{"compound": "α-cristobalite SiO2(101) at a hydroxyl coverage of 4.9 nm⁻² (one OH per silanol Si)", "system": "reaction O-Ti(OtBu)3* + H2O → O-Ti(OH)(OtBu)2* + tBuOH (co-reactant's ligand exchange; following O-H* + Ti(OtBu)4 → O-Ti(OtBu)3* + tBuOH; the grafted Ti is bonded to one O of the surface), 1.63 nm² supercell", "method": "r²SCAN+rVV10", "remark": "so low a frequency is only rough", "lower bound on the transition state's imaginary frequency [cm-1]": 155}
{"compound": "otherwise H-passivated Si(110) surface", "system": "reaction Si(SiH3)4(g) → Si(SiH3)3* + SiH3* (dissociative adsorption) at two bonded surface atoms (bare Si and bare Si), 1.25 nm² supercell", "method": "r²SCAN+rVV10", "remark": "so low a frequency is only rough", "lower bound on the transition state's imaginary frequency [cm-1]": 108}
{"compound": "(110)-oriented germanium in which every top surface atom carries one H atom", "system": "etch step (*Ge)(*GeH)2Ge(OH) + HF(g) → (*GeH)2GeF(OH) + *GeH (HF breaking the Ge-Ge back bond), 1.36 nm² surface cell", "method": "r²SCAN+rVV10", "remark": "so low a frequency is only rough", "lower bound on the transition state's imaginary frequency [cm-1]": 114}